Calculated properties

Formula	Case	Method	Average N–Si bond length (3 bonds of the defect N, 64-site supercell, single k-point) [Å]	Average B–Si bond length (3 bonds of the defect B, 64-site supercell, single k-point) [Å]
Si	substitutional nitrogen atom adjacent to a substitutional boron atom (NSi–BSi), q = -1, C3v	PBEsol at r²SCAN's lattice	1.846	2.014